Calculated properties

* Hf4PdC3 [P63/mmc], temperature: 500: Boltzmann equation in r2SCAN (remark: without scattering by electrons; metallic, and in good metals electrons carry most of the heat; the lattice part leaves out scattering by electrons, so may be too high) κl,avg (500 K, phonon BTE, r2SCAN) 4.27 W/m-K, lattice thermal conductivity along the least conductive direction at 500 K (BTE, r2SCAN) 2.07 W/m-K, max/min LTC anisotropy at 500 K (DFT-r2SCAN + BTE) 2.60
* rhombohedral RhBO₃ [R3̄c, no. 167], temperature: 500: Boltzmann equation in r2SCAN κl,avg (500 K, phonon BTE, r2SCAN) 33.67 W/m-K, lattice thermal conductivity along the least conductive direction at 500 K (BTE, r2SCAN) 31.09 W/m-K, max/min LTC anisotropy at 500 K (DFT-r2SCAN + BTE) 1.12, r2SCAN Boltzmann-equation mean phonon linewidth relative to frequency at 500 K 1.10 %, r2SCAN BTE coherent share of κ_lat at 500 K 1.00 %